DFT results

Crystal & System & Functional & Remark & Result \\
\hline
α-quartz SiO2(0001) with 9.7 geminal silanols per nm² & surface O atom (bonded to Si, and to Hf of the adsorbate; accepting an H bond from O; 0.3 Å above the adsorbate-free surface's top heavy atom) beside reacted Hf(NEtMe)4 (turned into C12H33HfN4 (with H from the slab, on O)), coverage 0.70 per nm² & HSE06 ΔSCF on r2SCAN+rVV10 geometries & its lab check passed, but had no case like this; other products may be lower & oxygen 1s ionisation energy referred to the adsorbate-free surface's vacuum level after calibration against a single measured line 536.14 eV; E$_{B}$(O 1s) − E$_{B}$(substrate O 1s) -1.85 eV \\
hydroxylated alpha-phase Al$_{2}$O$_{3}$ (0001) with 15.3 × 10¹⁴ bridging OH groups per cm² & surface O atom (bonded to 2 Al, and to Si of the adsorbate; accepting an H bond from O; 0.1 Å above the adsorbate-free surface's top heavy atom) beside the adsorbed product of the step O-H* + SiH2(NHtBu)2 → O-SiH2(NHtBu)* + tBuNH2, adsorbate coverage of 0.73 per nm² & PBEsol ΔSCF on r2SCAN+rVV10 geometries & its lab check passed, but had no case like this; the product may have lower forms & oxygen 1s ionisation energy referred to the adsorbate-free surface's vacuum level after calibration against a single measured line 535.23 eV; E$_{B}$(O 1s) − E$_{B}$(substrate O 1s) 0.89 eV \\
hydroxylated ($\bar{1}$11) surface of monoclinic HfO$_{2}$ with 2.3 terminal and 2.3 bridging OH groups per nm² & O atom (in C5H6HfO; bonded to H and Hf, and to Hf of the surface) of the adsorbed product of the step (O)2Hf(C5H5)(NMe2)* + H2O → (O)2Hf(C5H5)(OH)* + HNMe2 (earlier: HfCp(NMe2)3 binds at O-H and loses NMe2 as HNMe2, then the grafted group loses NMe2 as HNMe2 to another O-H), adsorbate coverage of 0.76 per nm² & r2SCAN ΔSCF on r2SCAN+rVV10 geometries & its lab check passed, but had no case like this; the product may have lower forms & oxygen 1s ionisation energy referred to the adsorbate-free surface's vacuum level after calibration against a single measured line 536.55 eV; E$_{B}$(O 1s) − E$_{B}$(substrate O 1s) 1.34 eV; initial-state term of ΔE$_{B}$(O 1s) relative to the substrate line 0.29 eV; core-hole screening contribution to the O 1s BE shift relative to the substrate signal 1.05 eV \\
clean CoSi$_{2}$(111) with the surface stacking sequence Si/Co/Si & O atom (in CO; bonded to C) of reacted Mo(CO)6 (split into C5MoO5 (on Co and Si) and CO (on Co)), adsorbate coverage of 0.91 per nm² & PBEsol ΔSCF on r2SCAN+rVV10 geometries & its lab check passed, but had no case like this; other products may be lower & O 1s XPS peak position on a Fermi-referenced binding-energy scale calibrated with one measured line 532.02 eV \\
(110) surface of molybdenum with a 2×1 superstructure of oxygen in threefold hollows at half-monolayer coverage & O atom (bonded to C, and to 2 Mo of the surface) of intact adsorbed CoCp(CO)2, adsorbate coverage of 0.89 per nm² & RPBE ΔSCF on r2SCAN+rVV10 geometries & its lab check passed, but had no case like this & O 1s XPS peak position on a Fermi-referenced binding-energy scale calibrated with one measured line 531.47 eV \\
HfO2/nitrided SiO2 on Si(001) & mean line of the regular O atoms inside the amorphous HfO2 in a stack & r2SCAN ΔSCF on HSE06 geometries & one small model of the interface; includes this model's interface dipole & binding energy of the oxygen 1s core level with respect to the top of the silicon valence band, calibrated on one measured line 530.84 eV \\
bare a-InGaZnO$_{4}$ surface & O atom (bonded to H and O, and to Zn of the surface; donating an H bond to O) of intact adsorbed H2O2, adsorbate coverage of 0.86 per nm² & HSE06 ΔSCF on r2SCAN+rVV10 geometries & its lab check passed, but had no case like this; one small patch, and a learned potential made the glass; at best metastable, as a reacted form is lower; less sure, as electrons probably drifted into a level that the hole pulls down & oxygen 1s ionisation energy referred to the adsorbate-free surface's vacuum level after calibration against a single measured line 539.59 eV; E$_{B}$(O 1s) − E$_{B}$(substrate O 1s) 3.55 eV \\
amorphous HfO2 between W(110) electrodes with 6.2 more O per nm² & O atom (bonded to 3 Hf at 2.07 to 2.23 Å; 5.0 Å into the amorphous HfO2 from the electrode's outer plane) in a stack & PBEsol ΔSCF on r2SCAN geometries & atoms' shifts narrowly missed their lab check; one small model of the interface; the stack has a lower, rebuilt form; the oxide's binding energies are probably too high & Fermi-level-referenced O 1s binding energy (calibrated with one measured line) 531.09 eV \\
Ir(111) with one fcc-bound O atom per four top-layer Ir atoms (2×2 periodicity) & surface O atom (bonded to H and 2 Ir; donating an H bond to F; 0.4 Å above the adsorbate-free surface's top heavy atom) beside reacted HF (split into F (on Ir) and H (on O)), adsorbate coverage of 0.98 per nm² & PBEsol ΔSCF on r2SCAN+rVV10 geometries & its lab check passed, but had no case like this; other products may be lower & O 1s XPS peak position on a Fermi-referenced binding-energy scale calibrated with one measured line 530.52 eV \\
a-HfO$_{2}$/a-SiO$_{2}$ between TiN(001) electrodes with 1.7 extra O atoms per nm² & O atom (bonded to 2 Si at 1.59 to 1.64 Å with an angle of 143°; 3.4 Å into the amorphous SiO2 from the electrode's outer plane) in a stack & LAK ΔSCF on r2SCAN geometries & atoms' shifts narrowly missed their lab check; one small model of the interface; the oxide's binding energies are probably too high & Fermi-level-referenced O 1s binding energy (calibrated with one measured line) 532.63 eV \\
pristine (10$\bar{1}$0)-oriented slab of wurtzite-phase ZnO & surface O atom (bonded to 3 Zn, and to Hf of the adsorbate; level with the adsorbate-free surface's top heavy atom; one of 2 alike) beside the adsorbed product of the step HfCl4 → HfCl3* + Cl*, adsorbate coverage of 0.75 per nm² & HSE06 ΔSCF on r2SCAN+rVV10 geometries & its lab check passed, but had no case like this; the product may have lower forms & oxygen 1s ionisation energy referred to the adsorbate-free surface's vacuum level after calibration against a single measured line 535.99 eV; E$_{B}$(O 1s) − E$_{B}$(substrate O 1s) 0.62 eV \\
(100)-oriented Si$_{0.5}$Ge$_{0.5}$ in the 2×1 dimer reconstruction with one chemisorbed H at every dimer atom & O atom (in O2; bonded to O, and to Si of the surface; one of 2 alike) of reacted O2 (inserted into a surface Si-Si bond), adsorbate coverage of 0.82 per nm² & PBEsol ΔSCF on r2SCAN+rVV10 geometries & one random arrangement of the alloy; other products may be lower; less sure, as electrons probably drifted into a level that the hole pulls down & oxygen 1s ionisation energy referred to the adsorbate-free surface's vacuum level after calibration against a single measured line 536.31 eV \\
metal-insulator-metal stack (amorphous Ta$_{2}$O$_{5}$, TiN(001) electrodes, O excess of 5.2 atoms/nm²) & O atom (bonded to 2 Ta at 1.86 to 1.92 Å with an angle of 154°; 4.0 Å into the amorphous Ta2O5 from the electrode's outer plane) in a stack & LAK ΔSCF on r2SCAN geometries & atoms' shifts narrowly missed their lab check; one small model of the interface; the oxide's binding energies are probably too high & Fermi-level-referenced O 1s binding energy (calibrated with one measured line) 530.40 eV \\
Ru(0001) with 1 ML of H in fcc sites & O atom (bonded to N) of intact adsorbed NO, adsorbate coverage of 0.99 per nm² & RPBE ΔSCF on r2SCAN+rVV10 geometries & a bond of the surface opens & O 1s XPS peak position on a Fermi-referenced binding-energy scale calibrated with one measured line 530.53 eV \\
a-SiO$_{2}$ between two Ru(0001) contacts (1.1 extra O/nm²) & O atom (bonded to 1 Si at 1.58 Å and 1 Ru at 2.00 Å with an angle of 119°; 2.0 Å into the amorphous SiO2 from the electrode's outer plane) in a stack & LAK ΔSCF on r2SCAN geometries & atoms' shifts narrowly missed their lab check; one small model of the interface; the oxide's binding energies are probably too high & Fermi-level-referenced O 1s binding energy (calibrated with one measured line) 530.11 eV \\
chlorine-passivated Si(100)-2×1 surface with a single Cl on every dimer atom & O atom (in C3H6O; bonded to C, and to Si of the surface) of reacted acetone (inserted into a surface Si-Si bond), adsorbate coverage of 0.85 per nm² & HSE06 ΔSCF on r2SCAN+rVV10 geometries & other products may be lower & oxygen 1s ionisation energy referred to the adsorbate-free surface's vacuum level after calibration against a single measured line 537.11 eV \\